orthorhombic CrSr₂O₃ (#71) was studied in r²SCAN0, where its calculated least direct gap equals 3.99 eV and its density equals 5.19 g/cm³.

Within r2SCAN meta-GGA, monoclinic Hg₂Ag₂SiSe₃S₂ (#4) is found to have a calculated least direct gap of 0.80 eV.

monoclinic ZnLa₃SrLiSb₂O₁₂ (#4) was studied in HSE06 hybrid DFT, where its calculated least direct gap equals 5.12 eV and its calculated band gap with spin-orbit coupling equals 5.05 eV.

Within HSE06 hybrid DFT, tetragonal CuAg₂AsS₄ (#82) is found to have a calculated least direct gap of 1.34 eV and a calculated band gap with spin-orbit coupling of 1.33 eV.

V2W8Mo2O35 (P1) was studied in r²SCAN+rVV10, where its calculated least direct gap equals 2.14 eV.

Within HSE06 hybrid DFT, triclinic Mo₃Li₂S₄ (#2) is found to have a calculated least direct gap of 2.29 eV and a calculated band gap with spin-orbit coupling of 2.11 eV.

Within r2SCAN meta-GGA, triclinic SrBaAsF (#2) is found to have a calculated least direct gap of 1.99 eV and a calculated band gap with spin-orbit coupling of 1.75 eV.

tetragonal Al₄LiFrSb₂Te₄ (#119) was studied in HSE06 hybrid DFT, where its calculated least direct gap equals 1.73 eV and its calculated band gap with spin-orbit coupling equals 1.53 eV.

Within HSE06 hybrid DFT, SnMo2F8 (P-1) is found to have a calculated least direct gap of 3.96 eV.

Within HSE06 hybrid DFT, Mg3Cr2F12 (P-421m) is found to have a calculated least direct gap of 5.31 eV.

BaSr2Al2N4 (Pnna) was studied in HSE06 hybrid DFT, where its calculated least direct gap equals 2.63 eV.

K2TlBiSe3 (P213) was studied in r²SCAN+rVV10, where its calculated least direct gap equals 1.95 eV.